With LDA, we obtain for a sheet of TiP2O6F2 (P-3m1) (1 layer) an ionization energy of 8.01 eV. Calculations on a neutral Mg-on-Se antisite in a sheet of CaMgP2Se6 (30-atom cell) with AM05 (remark: doubtful) yield an ionization energy of 5.57 eV.